Simulation summary

Tb$_2$MgNi$_9$Zn$_3$B$_3$ (P6/mmm, hexagonal), C$_{\mathrm{i}}$ center by DFT (r2SCAN) (remark: 4f moments left out) → change in total magnetic moment of the cell on adding one C atom 0.00 μB
GaNi3TbB (P6/mmm), C_i center by DFT (r2SCAN) (remark: 4f moments left out) → change in total magnetic moment of the cell on adding one C atom 0.00 μB